Simulation summary

Calculations on Ti2Pt2GeSi in R3m, No. 160 with GW (G0W0 from r2SCAN) yield a theoretical minimum direct band gap of 1.807 eV.
Calculations on BaCa2P2 in P-3m1, No. 164 (uniaxial ε_[11-20] = +3%, ε⊥ = 0) with r2SCANh yield a theoretical minimum direct band gap of 2.383 eV, an E_strain of 6.367 meV/atom and a σ_uniaxial (tensile > 0) of 2.158 GPa.
Calculations on CdZnSeTe in P3m1, No. 156 with r2SCAN yield an average volume per atom of 29 Å3/atom.
With HSE06, we obtain for CaLaN4 in C2 a mean density of states in a window of roughly ±0.2 eV centred on EF of 0.358 states/eV per atom.
Calculations on BaSrSeSO8 in P3m1, No. 156 (biaxially strained by +1% in the (10-10) plane) with PBEsol (remark: without LO-TO splitting) yield a top zone-centre optical mode of 1133 cm⁻¹.
Calculations on Ce2PdZnO6 in R-3, No. 148 with r2SCAN (remark: doubtful: the cell is unstable against strain in DFT) yield a G_Hill of 25.51 GPa, an E_Hill of 66.91 GPa, a C11 of 172.5 GPa, a C12 of 109.8 GPa, a C13 of 11.13 GPa and a C33 of 55.76 GPa.
With r2SCAN, we obtain for Sr2BN2Br in R-3m, No. 166 an average volume per atom of 22 Å3/atom.
With HSE06, we obtain for FeCuC5N6O in I4mm, No. 107 (biaxially strained by +2.4% in the (001) plane) (remark: doubtful: two programs disagree under PBEsol) a minimum distance from N to its nearest neighbors of 1.112 Å.